Simulation summary

[harmonic transition-state theory on r²SCAN+rVV10//rev-vdW-DF2] reaction Ru(PhEt)(chd)* → Ru(cyclo[C(CHCH3)CHCHCHCHCH])(chd)* + H* on Ru(0001) precovered with 5.0 H per nm², 1.59 nm² cell, PhEt: ethylbenzene, chd: 1,3-cyclohexadiene (remark: the same calculation in rev-vdW-DF2 missed its lab check on clean surfaces' barriers; the search may have missed a lower arrangement of the layer; any barrier to entering the layer is left out; may be too fast, as any rise to the separated fragments isn't counted): log10(reaction probability per collision from the gas) at 300 °C, site blocking by the layer ignored = 0.0
[harmonic transition-state theory on optB88-vdW//rev-vdW-DF2] dissociation of adsorbed NH3 into adsorbed NH2 and H on F-precovered Mo(110) (7.1 F atoms per nm²), periodic surface cell of 1.12 square nanometres (remark: the same calculation in rev-vdW-DF2 missed its lab check on clean surfaces' barriers; the barrier may be too high, as the path starts above the reactants' lowest state; the layer rearranges into a higher form than its reference, and a lower one may exist; any barrier to entering the layer is left out): log10(reaction probability per collision from the gas) at 300 °C, site blocking by the layer ignored = -2.4